Simulation summary

| compound | space group | functional | bulk modulus B0 [GPa] |
|---|---|---|---|
| rhombohedral HgZn4S2Te3 | #160 | Stillinger-Weber (force field) | 80 |
| Pd2Tl3 | P-3m1 | HSE | 71 |
| tetragonal La2Pt | #140 | HSEsol | 60 |
| trigonal Co2Al2Ge | #164 | SevenNet-0 (machine-learned potential) | 130 |
| tetragonal AgAlSnS4 | #82 | GGA-PBEsol | 34 |
| monoclinic LuZrGe4 | #6 | PET-OMAD-S (machine-learned potential) | 94 |
| half-Heusler sodium zinc antimonide | - | LDA | 48 |
| rhombohedral CdHg3S3Te | #160 | PET-MAD-S 1.6 (machine-learned potential) | 49 |
| monoclinic Nb5VMo2 | #5 | PET-OMAD-S (machine-learned potential) | 174 |
| Hf3ZrN3 | R3m | SevenNet-0 (machine-learned potential) | 189 |
| Co3ZnAl2 | P4/mmm | PET-OMat-S (machine-learned potential) | 170 |
| tetragonal Ta2Pt3 | #139 | PET-OMat-S (machine-learned potential) | 224 |
| trigonal Hf2TiSe6 | #164 | rVV10 | 36 |
| rhombohedral Zr3Co4Zn | #166 | GGA-PBEsol | 161 |
| orthorhombic Pd8CuAu | #65 | GGA-PBEsol | 197 |
| cubic In3Ga | #221 | GGA-PBEsol | 48 |